Calculated properties

DD-PBE0 predicts that Ag2SnCl6 in R-3, no. 148 ((0001)-plane biaxial strain: -1%) has a calculated electronic band gap of 3.97 eV.